According to r²SCAN, Al<sub>3</sub>Fe<sub>4</sub>Ti<sub>2</sub> (P-3m1, #164) has a density of 5.87 g/cm³, an energy above competing phases of 22 meV/atom, a cohesive energy of 4.61 eV/atom and a states at Fermi level of 0.17 per eV per atom.

According to r²SCAN, Mn<sub>3</sub>As<sub>2</sub> (C2/m, #12) (remark: the magnetic order is undecided) has a magnetic moment of 0.0 μB/atom.

According to r²SCAN, double perovskite OsCuBa<sub>2</sub>O<sub>6</sub> has a formation energy of -2.0 eV/atom.

At the derived from the RPA on the volume (on r2SCAN's orbitals) level, BaCu2O2 (I41/amd) shows a density by the RPA of 5.97 g/cm³.

At the r²SCAN level, the (211) Ga<sub>2</sub>V<sub>3</sub>N surface (P4<sub>1</sub>32, #213) shows a work function of 3.9 eV.

According to r²SCAN, the (101) NiMnAs surface (Pnma, #62) has a surface energy of 1.0 J/m2.

At the HSE06 level, AlLaCaO<sub>4</sub> (I4mm, #107) shows a calculated band gap of 4.5 eV.

At the r²SCAN level, the (011) MnMoAs<sub>2</sub> surface (P2<sub>1</sub>/m, #11) shows a work function of 4.9 eV.